Computed values

We ran HSE on a neutral interstitial boron atom in tetragonal MoBa2O4 (I4/mmm) (35-atom cell) and found that its DOS near EF (about ±0.4 eV) is 0.262 states/eV per atom.

When a neutral palladium-site vacancy (site 4 of 4) in tetragonal Pd9NbTi2 (P4/mmm) (48-atom cell) is calculated with r²SCAN+SOC, the DOS near EF (about ±0.4 eV) is 1.000 states/eV per atom.